Simulation summary

With r2SCAN+rVV10, we obtain for a top Y atom (originally bonded to 3 O and 3 F) carrying 3 H (the surface has 3 F fewer) on fluorinated bixbyite Y2O3(111), F areal density 3.1 × 10¹⁴ cm⁻² (1.94 nm² surface cell) an atomic charge of Y from Bader analysis of 2.13 e, a Σq_Bader over the ligands of -2.22 e, an outward movement of the Y atom of -0.03 Å, a smallest bond length linking the yttrium atom to the surface of 2.18 Å and a number of bonds anchoring the yttrium atom to the surface that remain of 3.